Calculated properties

With DFT-PBE, we obtain for the (100) surface of ordered Mg0.5Zn0.5F2 [No. 65] (10.1 Å thick) a mean NN distance of 1.998 Å, a geometric slab thickness excluding atomic radii of 9.235 Å and a smallest interatomic separation of 1.920 Å.

Calculations on the (11-20) surface of MgCdSSe [P3m1] (16.7 Å film) with DFT-PBEsol yield a mean NN distance of 2.475 Å, a geometric slab thickness excluding atomic radii of 15.07 Å and a smallest interatomic separation of 2.368 Å.

With DFT (LDA), we obtain for the (110) surface of zinc tin antimonide (ZnSnSb2) [No. 122] (4.4 Å thick) a mean NN distance of 2.626 Å, a geometric slab thickness excluding atomic radii of 2.953 Å and a smallest interatomic separation of 2.560 Å.

With DFT-PBE, we obtain for the (10-10) surface of Ni2Pd [No. 164] (6.9 Å thick) a mean NN distance of 2.453 Å, a geometric slab thickness excluding atomic radii of 5.442 Å and a smallest interatomic separation of 2.381 Å.

With DFT-PBEsol, we obtain for the (100) surface of AsBaFZn [No. 129] (6.3 Å thick) a mean NN distance of 2.496 Å, a geometric slab thickness excluding atomic radii of 4.539 Å and a smallest interatomic separation of 2.411 Å.

Calculations on the (11-20) surface of MoN2Ta [No. 194] (4.4 Å thick) with DFT-PBE yield a mean NN distance of 2.088 Å, a geometric slab thickness excluding atomic radii of 2.791 Å and a smallest interatomic separation of 2.035 Å.

Calculations on the (11-20) surface of C2SiZr [No. 186] (4.9 Å thick) with DFT-PBEsol yield a mean NN distance of 1.912 Å, a geometric slab thickness excluding atomic radii of 3.528 Å and a smallest interatomic separation of 1.786 Å.

Calculations on the (11-20) surface of AlCo [P-6m2] (8.1 Å film) with DFT-PBEsol yield a mean NN distance of 2.368 Å, a geometric slab thickness excluding atomic radii of 6.991 Å and a smallest interatomic separation of 2.317 Å.